* 2H-CuAlO2 (space group P63/mmc): r2SCAN+U+rVV10 ΔHf -2.4 eV/atom
* tetragonal K2Na2OBr2 (space group I4/mmm): r2SCAN+rVV10 G 13 GPa, Young's modulus E 34 GPa
* Pb2MoO5 (space group C2/m): r2SCAN+rVV10 ρ_calc 7.25 g/cm3, formation energy with respect to competing phases 5 meV atom⁻¹, cohesive energy per atom 5.09 eV/atom; vs observed: density 7.1 g/cm³ (single crystal)
* orthorhombic TiTe5 (titanium telluride) (space group Cmcm), (041) slab: DFT (LDA) γ_surf 0.2 J/m2